Computed values

amorphous In-Ga-Zn oxide (In:Ga:Zn = 3:1:1), O atom (bonded to 3 In; 2.78 Å from the defect) at interstitial H (charge -1; as a hydroxyl; nearest metals Ga at 2.5 Å, In at 2.6 Å, In at 2.6 Å, Ga at 2.6 Å and In at 3.1 Å) by DFT-r2SCAN (remark: such values missed their lab check; a learned potential made the glass; metals trap two of the electrons, and in HSE06 such forms are almost never as stable as charge +1) => quadrupole coupling C_Q of ¹⁷O 3.67 MHz, field-gradient asymmetry η 0.76
amorphous 1:2:1 indium-gallium-zinc oxide, O atom (bonded to 2 In and 2 Zn; 3.41 Å from the defect) at an O vacancy (charge 0; the missing O was bonded to 2 Ga and 1 Zn; nearest metals Zn at 1.6 Å, Ga at 1.7 Å, Ga at 2.3 Å, Ga at 2.8 Å and Zn at 3.7 Å) by DFT-r2SCAN (remark: such values missed their lab check; a learned potential made the glass) => quadrupole coupling C_Q of ¹⁷O 2.89 MHz, field-gradient asymmetry η 0.28
amorphous In-Ga mixed oxide with a molar In-to-Ga ratio of 1:1, O atom (bonded to 2 In and 2 Ga; to 2 In and 1 Ga without the defect; 3.42 Å from the defect) at an O vacancy holding two H (charge 0; as two H on metals; the missing O was bonded to 3 Ga; nearest metals Ga at 1.6 Å, Ga at 2.1 Å, Ga at 2.4 Å, In at 3.3 Å and Ga at 3.4 Å) by DFT-r2SCAN (remark: such values missed their lab check; a learned potential made the glass; includes a lasting rearrangement of the glass) => quadrupole coupling C_Q of ¹⁷O 3.26 MHz, field-gradient asymmetry η 0.69
amorphous Ga-Zn mixed oxide with a molar Ga-to-Zn ratio of 5:1, O atom (bonded to 3 Ga; 2.77 Å from the defect) at an O vacancy holding one H (charge +1; as H on metal; the missing O was bonded to 3 Ga; nearest metals Ga at 1.9 Å, Ga at 2.0 Å, Ga at 2.3 Å, Ga at 3.4 Å and Ga at 3.4 Å) by LAK on r2SCAN geometries (remark: such values missed their lab check; a learned potential made the glass) => quadrupole coupling C_Q of ¹⁷O 4.84 MHz
amorphous 2:1:2 indium-gallium-zinc oxide, O atom (bonded to 3 In and 1 Zn at 2.09 to 2.34 Å), defect-free, quenched sample 5 by HSE06 on r2SCAN geometries (remark: such values missed their lab check; a learned potential made the glass) => quadrupole coupling C_Q of ¹⁷O 2.67 MHz
amorphous 10:1:1 indium-gallium-zinc oxide, O atom (bonded to 4 In; 2.71 Å from the defect) at an O vacancy holding two H (charge 0; as two H on metals; the missing O was bonded to 2 In and 1 Ga; nearest metals In at 1.8 Å, In at 2.1 Å, Ga at 2.9 Å, In at 3.2 Å and In at 3.5 Å) by LAK on r2SCAN geometries (remark: such values missed their lab check; a learned potential made the glass) => quadrupole coupling C_Q of ¹⁷O -2.09 MHz
amorphous In-Ga oxide (In:Ga = 1:2), O atom (bonded to 2 In and 1 Ga; 2.60 Å from the defect) at an O vacancy (charge +2; the missing O was bonded to 2 In and 1 Ga; nearest metals Ga at 2.0 Å, In at 2.1 Å, In at 2.5 Å, In at 3.0 Å and In at 3.2 Å) by HSE06 on r2SCAN geometries (remark: such values missed their lab check; a learned potential made the glass) => quadrupole coupling C_Q of ¹⁷O 4.70 MHz
amorphous In-Zn mixed oxide with a molar In-to-Zn ratio of 1:2, O atom (bonded to 2 In and 2 Zn; 2.88 Å from the defect) at an O vacancy with one H 4.2 Å away (charge -1; as H on metal; the missing O was bonded to 2 In and 2 Zn; the metals nearest to the vacant site are In at 1.6 Å, Zn at 2.0 Å, Zn at 2.5 Å, In at 3.1 Å and Zn at 3.3 Å) by LAK on r2SCAN geometries (remark: such values missed their lab check; a learned potential made the glass; it may ionize in a larger cell; metals trap two of the electrons, and in HSE06 such forms are almost never as stable as charge +1) => quadrupole coupling C_Q of ¹⁷O 2.58 MHz
amorphous Ga-Zn mixed oxide with a molar Ga-to-Zn ratio of 1:1, O atom (bonded to 2 Ga; to 2 Ga and 1 Zn without the defect; 1.58 Å from the defect) at interstitial H (charge -1; as a hydroxyl; nearest metals Zn at 2.2 Å, Ga at 2.5 Å, Zn at 2.5 Å, Zn at 2.7 Å and Ga at 3.0 Å) by HSE06 on r2SCAN geometries (remark: such values missed their lab check; a learned potential made the glass; metals trap two of the electrons) => quadrupole coupling C_Q of ¹⁷O -5.44 MHz
amorphous In-Ga-Zn oxide (In:Ga:Zn = 3:2:1), O atom (bonded to 3 In and 1 Ga; to 2 In and 1 Ga without the defect; 3.97 Å from the defect) at an O vacancy (charge +2; the missing O was bonded to 1 In and 2 Ga; nearest metals In at 1.9 Å, Ga at 2.2 Å, Ga at 2.7 Å, Ga at 3.4 Å and Ga at 3.5 Å) by DFT-r2SCAN (remark: such values missed their lab check; a learned potential made the glass; includes a lasting rearrangement of the glass) => quadrupole coupling C_Q of ¹⁷O 1.82 MHz, field-gradient asymmetry η 0.48
amorphous In-Zn mixed oxide with a molar In-to-Zn ratio of 2:1, O atom (bonded to 2 In and 2 Zn; 2.88 Å from the defect) at an O vacancy holding one H (charge +1; as H on metal; the missing O was bonded to 3 In and 1 Zn; nearest metals In at 2.0 Å, Zn at 2.2 Å, In at 2.2 Å, In at 2.7 Å and Zn at 3.3 Å) by LAK on r2SCAN geometries (remark: such values missed their lab check; a learned potential made the glass) => quadrupole coupling C_Q of ¹⁷O 3.04 MHz
In₂O₃ (amorphous), O atom (bonded to 4 In; 3.21 Å from the defect) at interstitial H (charge -1; as H on metal; nearest metals In at 1.9 Å, In at 2.0 Å, In at 2.9 Å, In at 3.3 Å and In at 3.4 Å) by DFT-r2SCAN (remark: such values missed their lab check; a learned potential made the glass; the structure isn't a minimum in HSE06; usually not the lowest form at this charge) => quadrupole coupling C_Q of ¹⁷O -2.44 MHz, field-gradient asymmetry η 0.59
amorphous Ga-Zn mixed oxide with a molar Ga-to-Zn ratio of 1:5, O atom (bonded to 3 Zn; 2.36 Å from the defect) at interstitial H (charge -1; as a hydroxyl; nearest metals Ga at 2.4 Å, Zn at 2.6 Å, Zn at 2.7 Å, Zn at 2.8 Å and Zn at 2.8 Å) by LAK on r2SCAN geometries (remark: such values missed their lab check; a learned potential made the glass; metals trap two of the electrons, and in HSE06 such forms are almost never as stable as charge +1; includes a lasting rearrangement of the glass) => quadrupole coupling C_Q of ¹⁷O 4.28 MHz
amorphous 2:3:1 indium-gallium-zinc oxide, O atom (bonded to 2 Ga and 1 Zn at 1.84 to 1.99 Å), defect-free, quenched sample 7 by HSE06 on r2SCAN geometries (remark: such values missed their lab check; a learned potential made the glass) => quadrupole coupling C_Q of ¹⁷O 4.34 MHz
amorphous In-Zn oxide (In:Zn = 1:3), O atom (bonded to 4 Zn; 3.40 Å from the defect) at an O vacancy (charge +2; the missing O was bonded to 4 Zn; nearest metals Zn at 1.9 Å, Zn at 2.1 Å, Zn at 2.4 Å, Zn at 2.9 Å and Zn at 2.9 Å) by HSE06 on r2SCAN geometries (remark: such values missed their lab check; a learned potential made the glass) => quadrupole coupling C_Q of ¹⁷O 1.91 MHz
Ga₂O₃ (amorphous), O atom (bonded to 3 Ga; 3.63 Å from the defect) at an O vacancy (charge +2; the missing O was bonded to 3 Ga; nearest metals Ga at 2.1 Å, Ga at 2.1 Å, Ga at 2.2 Å, Ga at 3.1 Å and Ga at 3.1 Å) by HSE06 on r2SCAN geometries (remark: such values missed their lab check; a learned potential made the glass) => quadrupole coupling C_Q of ¹⁷O 5.41 MHz
amorphous Ga-Zn mixed oxide with a molar Ga-to-Zn ratio of 1:2, O atom (bonded to 1 Ga and 3 Zn at 1.88 to 2.10 Å), defect-free, quenched sample 7 by HSE06 on r2SCAN geometries (remark: such values missed their lab check; a learned potential made the glass) => quadrupole coupling C_Q of ¹⁷O -2.43 MHz
amorphous 4:1:1 indium-gallium-zinc oxide, O atom (bonded to 3 In; 3.16 Å from the defect) at an O vacancy holding one H (charge +1; as H on metal; the missing O was bonded to 4 In; nearest metals In at 2.1 Å, In at 2.2 Å, In at 2.3 Å, In at 2.8 Å and In at 3.8 Å) by HSE06 on r2SCAN geometries (remark: such values missed their lab check; a learned potential made the glass) => quadrupole coupling C_Q of ¹⁷O 5.56 MHz
amorphous Ga-Zn oxide (Ga:Zn = 2:1), O atom (bonded to 3 Ga at 1.83 to 1.96 Å), defect-free, quenched sample 7 by DFT-r2SCAN (remark: such values missed their lab check; a learned potential made the glass) => quadrupole coupling C_Q of ¹⁷O 3.95 MHz, field-gradient asymmetry η 0.21
amorphous In-Ga mixed oxide with a molar In-to-Ga ratio of 3:1, O atom (bonded to 4 In; 3.09 Å from the defect) at an O vacancy (charge 0; the missing O was bonded to 3 In and 1 Ga; nearest metals In at 1.8 Å, In at 2.0 Å, Ga at 2.1 Å, In at 2.7 Å and Ga at 3.7 Å) by DFT-r2SCAN (remark: such values missed their lab check; a learned potential made the glass; it may ionize in a larger cell) => quadrupole coupling C_Q of ¹⁷O -2.72 MHz, field-gradient asymmetry η 0.22
amorphous InGaZnO4, O atom (bonded to 2 In and 2 Zn; 1.89 Å from the defect) at an O vacancy (charge +2; the missing O was bonded to 1 In, 1 Ga and 2 Zn; nearest metals Zn at 1.9 Å, Ga at 2.0 Å, Zn at 2.4 Å, In at 2.5 Å and Ga at 3.2 Å) by DFT-r2SCAN (remark: such values missed their lab check; a learned potential made the glass) => quadrupole coupling C_Q of ¹⁷O -2.72 MHz, field-gradient asymmetry η 0.85
amorphous In-Ga oxide (In:Ga = 2:1), O atom (bonded to 4 In; 2.78 Å from the defect) at an O vacancy holding one H (charge -1; as H on metal; the missing O was bonded to 2 In and 1 Ga; nearest metals In at 1.6 Å, Ga at 1.8 Å, In at 2.2 Å, In at 3.5 Å and In at 3.5 Å) by HSE06 on r2SCAN geometries (remark: such values missed their lab check; a learned potential made the glass; it may ionize in a larger cell; metals trap two of the electrons, and in HSE06 such forms are almost never as stable as charge +1; the sign means little, as η is near 1) => quadrupole coupling C_Q of ¹⁷O 2.41 MHz
amorphous In-Zn mixed oxide with a molar In-to-Zn ratio of 5:1, O atom (bonded to 3 In and 1 Zn; 3.01 Å from the defect) at an O vacancy holding two H (charge 0; as two H on metals; the missing O was bonded to 3 In; nearest metals In at 1.8 Å, In at 2.3 Å, In at 2.4 Å, In at 3.1 Å and In at 3.3 Å) by DFT-r2SCAN (remark: such values missed their lab check; a learned potential made the glass; the sign means little, as η is near 1) => quadrupole coupling C_Q of ¹⁷O -3.27 MHz, field-gradient asymmetry η 0.90
amorphous 1:4:1 indium-gallium-zinc oxide, O atom (bonded to 2 In, 1 Ga and 1 Zn; 2.88 Å from the defect) at an O vacancy holding one H (charge -1; as H on metal; the missing O was bonded to 2 Ga and 1 Zn; nearest metals Ga at 1.5 Å, Ga at 1.5 Å, Zn at 2.1 Å, Zn at 3.5 Å and Zn at 3.6 Å) by LAK on r2SCAN geometries (remark: such values missed their lab check; a learned potential made the glass; metals trap two of the electrons, and in HSE06 such forms are almost never as stable as charge +1) => quadrupole coupling C_Q of ¹⁷O 1.84 MHz